Calculated properties

Task: estimate the LDA on r2SCAN+rVV10 geometries result for a substrate-free Hf0.5Zr0.5O2 film with a thickness of 6 cation layers, cut parallel to the (001) plane of the polar Pca21 crystal (polar axis c, Hf and Zr in alternate planes, 1×2 cell, with 2 × (OH⁻ added on the positive face and H⁺ added on the negative face), doped with 1 Ta for Hf and 1 N for O per 53 Å² cell, dopants in the outermost cation layer at the polarization's positive face) (remark: the same calculation in r2SCAN+rVV10 missed its lab check; includes a lasting rearrangement of the host).
Answer: E_seg, energy with the dopant at the segregated site minus that with it at the film center -1.216 eV per Ta